Computed values

Ti-Zr compound Ti$_3$Zr in Cmmm, at the lattice parameters of Sc$_3$Zr
functional: r2SCAN+rVV10
remark: doubtful
calculated band-gap energy: 0.00 eV
measured: unstrained Ti0.75Zr0.25 (alloy, α (hcp), P63/mmc): band gap 0 eV (a metal, no gap)